formula; system; theory; remark; relaxation contribution to the N 1s chemical shift with respect to the substrate peak [eV]
(0001) surface of AlN with three fluorine atoms for every four outermost aluminum atoms; "surface N atom (bonded to Al, and to C of the adsorbate; 0.2 Å below the adsorbate-free surface's top heavy atom) beside reacted CF2 (split into C (on Al and N) and 2 × F (on Al)), surface coverage 1.00 nm⁻²"; r2SCAN ΔSCF on r2SCAN+rVV10 geometries; "its lab check passed, but had no case like this; the slab has an unscreened polarization field; other products may be lower"; 0.97